At the DFT-r2SCAN level, Eu2(OH)F3 [Pmn21] shows a volume of 13.0 Å³ per atom.